InP, doped with 10^17.8 cm⁻³ Mg, grown at 950 °C with anion share 0.7; HSE (33% exact exchange) defect and phase energies in mass action; supersaturation -0.441 eV
GaSe, doped with 10^18.2 cm⁻³ Cd, grown at 900 °C with anion share 1; HSE06 defect and phase energies in mass action; supersaturation 0.325 eV
ZnTe, doped with 10^20.7 cm⁻³ Ag, grown at 1000 °C with anion share 1 and 10^−1 bar of hydrogen, annealed at 500 °C; HSE (33% exact exchange) defect and phase energies in mass action; supersaturation 0.166 eV
GaP grown in a hydrogen ambient (10^−1 bar, 800 °C, anion share 0.75) with Zn at a doping level of 10^16.97 cm⁻³ and given a post-growth anneal at 475 °C; HSE (33% exact exchange) defect and phase energies in mass action; supersaturation -0.769 eV